HSE06@PBE predicts that monoclinic NaOH has a calculated smallest direct gap of 4.859 eV.
HSE06 predicts that the (100) facet of ordered In0.5Al0.5P (space group #31) (6.0 Å slab) has a calculated smallest direct gap of 2.175 eV. In experiments on In0.5Al0.5P (alloy, F-43m), the smallest direct gap is 2.61 eV (film, 6e+17 carriers per cm³, p-type cladding layer in laser structure, photoreflectance).
PBE0@PBE predicts that the (11-20) surface of Al2AsSb (space group R3m) (10.5 Å film) has a calculated smallest direct gap of 2.296 eV.
PBEsol gives NaMgAs (space group #129) a calculated smallest direct gap of 0.896 eV.
LDA predicts that a freestanding sheet of BiSbSeTe2 (space group #160) (1 monolayer) has a calculated smallest direct gap of 1.007 eV.
LDA predicts that MgCdZnO3 (space group P3m1) has a calculated smallest direct gap of 0.809 eV.
r²SCAN predicts that the (100) facet of InGa2PAs2 (space group #44) (4.1 Å slab) has a calculated smallest direct gap of 2.107 eV.
PBE predicts that the (010) facet of ZrGeO4 (space group #65) (6.7 Å slab) has a calculated smallest direct gap of 1.808 eV.